Calculated properties

## Ir(111)/bcc Ta(110) CSL heterointerface containing Mg, solute coverage 1 atom per 0.77 nm², 6:5 coincidence cell, 19.5° rotation, Ta strained 0.8% and -1.3%
RPBE results
remark: the same calculation in r2SCAN missed its lab check; an idealized interface, with no sites tried inside the Ta; the conductor would break within itself first
Rice-Wang change in the work of separation per solute atom (negative if embrittling) (solute on the Ir fracture surface): -0.60 eV

## TiTaN2 [I41/amd, No. 141], Pt diffusion by exchange with a vacancy, ordered compound, not a random alloy, X_N–V_N pair (X = migrating atom)
RPBE on r2SCAN geometries results
remark: the same calculation in r2SCAN missed its lab check; diffusion in real samples may be far faster
activation energy of diffusion with equilibrium vacancies (against N2): 3.63 eV

## the reaction (CH3)3CNH2* → CH3C(CH2)(CH3)NH2* + H* on Mo(110) precovered with 5.3 Br per nm², 1.12 nm² cell
optB88-vdW//rev-vdW-DF2 results
remark: the same calculation in rev-vdW-DF2 missed its lab check on clean surfaces' barriers; the layer rearranges into a higher form than its reference, and a lower one may exist; any barrier to entering the layer is left out
energy of the transition state relative to the gas-phase reactant: -0.13 eV

## a-In–Ga–Zn–O with cation ratio In:Ga:Zn = 1:2:1, O atom (bonded to 2 Ga and 1 Zn; 3.25 Å from the defect) at an O vacancy holding one H (charge -1; as H on metal; the missing O was bonded to 1 In, 1 Ga and 1 Zn; nearest metals In at 1.6 Å, Zn at 1.9 Å, Ga at 2.1 Å, Ga at 3.1 Å and Ga at 3.3 Å)
r2SCAN results
remark: not checked against measurements; a learned potential made the glass; it may ionize in a larger cell; metals trap two of the electrons, and in HSE06 such forms are almost never as stable as charge +1; includes a lasting rearrangement of the glass; without the cell's charged background, about 0.2 eV higher per unit of positive charge; with the core hole its sign may differ
initial-state O 1s binding-energy shift (relative to its element's mean in the defect-free film): 0.16 eV
initial-state O 1s binding-energy shift (relative to the same atom without the defect): 0.02 eV

## amorphous In-Zn mixed oxide with a molar In-to-Zn ratio of 5:1, O atom (bonded to 2 In and 2 Zn; 3.74 Å from the defect) at interstitial H (charge -1; as a hydroxyl; nearest metals Zn at 2.5 Å, Zn at 2.6 Å, In at 2.7 Å, In at 2.7 Å and In at 2.8 Å)
HSE06 on r2SCAN geometries results
remark: such values missed their lab check; a learned potential made the glass; it may ionize in a larger cell; metals trap two of the electrons, and in HSE06 such forms are almost never as stable as charge +1
quadrupole coupling C_Q of ¹⁷O: 1.41 MHz

## amorphous Ga-Zn oxide (Ga:Zn = 2:1), O atom (bonded to 3 Ga at 1.84 to 1.94 Å), defect-free, quenched sample 8
HSE06 on r2SCAN geometries results
remark: such values missed their lab check; a learned potential made the glass
quadrupole coupling C_Q of ¹⁷O: 5.43 MHz

## amorphous HfO2 with a surface OH density of 6.7 nm⁻², band of the Hf-O stretch of OH bonded to two Hf (one mode per cell) at the reacting site after the step O-H* + HfCl4 → O-HfCl3* + HCl, 1.2 nm² per periodic cell
rev-vdW-DF2 results
remark: one small patch, and a learned potential made the glass; the product may have lower forms
mean length of the stretching bonds: 2.111 Å

## m-ZrO2, Cl-F pair (Cl_O–F_i), charge -1, spin 1/2, on the O site with 3 Zr at a mean 2.09 Å, about C1 symmetry, nucleus: Zr with 7 O at 2.05 to 2.28 Å, 5.63 Å from the atom with the most spin
DD-PBE0 on HSE06 geometries results
remark: not checked against measurements
quadrupole coupling eQVzz/h of ⁹¹Zr: -23.6 MHz

## lone W adatom at a square-microfaceted A step on Ir(111)
transition-state theory on PBEsol with r2SCAN+rVV10's prefactor results
remark: the same calculation in r2SCAN+rVV10 missed its lab check on barriers
rate per path of hopping along the step's foot (25 °C): 2.2e-10 s⁻¹
rate per path of hopping along the step's foot (100 °C): 6.4e-06 s⁻¹
rate per path of hopping along the step's foot (250 °C): 0.78 s⁻¹
rate per path of hopping along the step's foot (400 °C): 520 s⁻¹

## OH⁻-mediated scission of the Si–O bond of the SiGe cluster model SiH(GeH3)2-OH in water, extra explicit waters: 3, etchant: 1 M, mechanism: associative
r2SCAN-D4/SMD//B3LYP-D4 results
remark: this method missed its lab check
Gibbs energy of the reactant complex relative to the separated reactants (25 °C): -21.9 kJ/mol
Gibbs energy of the first transition state relative to the separated reactants (Si-O forms, 25 °C): 32.3 kJ/mol
Gibbs energy of the intermediate relative to the separated reactants (adduct, 25 °C): 0.2 kJ/mol
Gibbs energy of the second transition state relative to the separated reactants (Si-O breaks and H transfer, 25 °C): 35.0 kJ/mol
Gibbs energy of the product complex relative to the separated reactants (25 °C): -20.9 kJ/mol

## Al(CH3)3Cl(ads) → Al(CH3)2Cl(ads) + CH3(ads) on W(110)
harmonic transition-state theory on r2SCAN+rVV10//rev-vdW-DF2 results
remark: the same calculation in rev-vdW-DF2 missed its lab check on barriers
log10 of the backward rate constant in s⁻¹ (300 °C, per site at unit coverages): 9.5

## Ag [Fm-3m, No. 225], Sc diffusion by exchange with a vacancy, substituting for Ag, as a complex with a vacant Ag site
RPBE on r2SCAN geometries results
remark: the same calculation in r2SCAN missed its lab check on differences between solutes
activation energy of diffusion with equilibrium vacancies: 1.20 eV
activation energy of diffusion at a fixed vacancy concentration: 0.56 eV

## single Se atom with free-standing graphene containing a 21.8° tilt boundary of 5- and 7-membered rings
transition-state theory on RPBE-D3(0) on r2SCAN+rVV10 geometries results
remark: not checked against measurements; bonds of the sheet break open; the atom probably desorbs more easily than it passes; rough, by a factor of ten or more; no tunnelling
log10 of the rate of crossing the barrier through the sheet in s⁻¹ (from where it lands, 25 °C): -95.1
log10 of the rate of crossing the barrier through the sheet in s⁻¹ (from where it lands, 400 °C): -35.6

## the second transition state in the aqueous cleavage of the Ge-Ge bond of Ge(SiH3)2(OH)-GeH3 (a cluster model of SiGe) by OH⁻, 3 further explicit waters, etchant at 1 mol/L, associative path; at this point: Ge-Ge breaks
ωB97M-V/SMD//B3LYP-D4 results
Ge-Ge Wiberg bond order (bond to the leaving group): 0.08
intrinsic atomic orbital charge on the central Ge: 0.82 e
intrinsic atomic orbital charge on the leaving Ge: -0.40 e

## bare Cu(100) surface, ordered monolayer of the phosphonic acid C6H2F5O3P (R-PO(OH)2 → RPO3H* + ½ H2, R = pentafluorophenyl), Γ = 3.94 molecules nm⁻², 2/cell
r2SCAN+rVV10 on rev-vdW-DF2 geometries results
remark: not checked against measurements
reaction energy per molecule (from the uncoated surface and the gas, negative if favourable): -2.47 eV
work function of the uncoated surface: 4.69 eV

## GaAl7N8 [Cm, No. 8], Se on the N site (Se_N), ordered alloy, Wyckoff 4b, NN: 3 Al + 1 Ga, d_avg = 1.90 Å
HSE06 results
remark: a lower state may be missing; a charge may not be stable; the host's gap may be too narrow; this method missed its lab check
transition level above valence band (0/-1): 5.19 eV
transition level below conduction band (0/-1): 0.04 eV

## β-Si3N4, Ir on the Si site (Ir_Si), charge -1, spin 1, about Cs symmetry, nucleus: N with 2 Si at 1.66 Å and 1 Ir at 2.03 Å, 2.03 Å from the atom with the most spin, mean of 2 alike
HSE06 results
remark: the ground state is unsure
net p spin on the atom (in its PAW sphere): 0.073 electrons

## the aqueous reaction HF + Si(OH)3(Si(GeH3)(SiH3)2) → SiF(OH)3 + SiH(GeH3)(SiH3)2, undissociated molecules at 1 mol/L in pure water, no explicit solvent
PBE0-D3(BJ)/SMD//B3LYP-D4 results
remark: checked against only a few measurements; the continuum hydrates HF too weakly
Gibbs energy of reaction at 25 °C: -128.3 kJ/mol

## HfZrO4 [Pc, No. 7], Al-Al pair (Al_Hf–Al_Hf), polar orthorhombic phase, Hf and Zr in alternate (001) planes, charge -1, spin 1/2, about C1 symmetry, nucleus: O with 1 Al at 1.86 Å, 1 Zr at 2.17 Å and 1 Hf at 2.26 Å, 2.86 Å from the atom with the most spin
r2SCAN on HSE06 geometries results
remark: this charge is never the stable one
quadrupole coupling eQVzz/h of ¹⁷O: 2.24 MHz
net spin on the atom (in its Voronoi cell): 0.040 electrons

## wurtzite AlN [P63mc], Ca on Al's site next to a vacancy of Al, net spin 2 μB at charge -2 and 1 μB at charge -3, in a metastable form at charge -2
r2SCAN results
remark: the pair isn't bound at some charges; from an extrapolated curve; such barriers missed their lab check, and real ones can be far lower
classical capture barrier from the configuration-coordinate curves (electron capture at charge -2): 1.96 eV

## Si–Br bond rupture by F⁻(aq) in the post-halogen-etch silicon model cluster Si(SiH3)3–Br, with 1 more explicit water and 1 M etchant, adduct-forming associative path
LC-ωPBE-D3(BJ)/SMD//B3LYP-D4 results
remark: this method missed its lab check; no saddle was found, so a constrained structure stands in for it; with so few waters the separated reactants lie too high, so the etchant seems too reactive
Gibbs energy of the second transition state relative to the separated reactants (Si-Br breaks, 25 °C): -63.9 kJ/mol

## MgF2(110), reaction Mg(OCH3)* + F* + CH3OH(g) → Mg(OCH3)2* + HF(g) at a top Mg atom (originally bonded to 5 F), 1.58 nm² cell
HSE06-D3(BJ)//r2SCAN+rVV10 results
remark: not checked against measurements; a state may be metastable
reaction energy of the ligand's uptake: 0.64 eV

## clean GaSb(110) surface, reaction Te (adatom) + Sb (top layer) → Te (top layer) + Sb (adatom) (incorporation of an adatom), in-plane supercell area 1.58 nm²
r2SCAN+rVV10 results
mean length of the Te atom's bonds to the host (as an adatom): 2.79 Å
mean length of the Te atom's bonds to the host (in the top layer): 2.68 Å

## an O vacancy with added 2 F near the interface of amorphous ZrO2 on amorphous SiO2, 1.2 Å into the amorphous ZrO2 from interface 1
HSE06 results
remark: one site in one model; the defect moves or rebonds away from this site; a lower structure may be missing; not checked against measurements
binding energy (positive if bound) relative to 2 free F atoms (Fermi level at the VBM of amorphous ZrO2): 2.99 eV
binding energy (positive if bound) relative to 2 free F atoms (Fermi level at mid-gap of amorphous ZrO2): 8.06 eV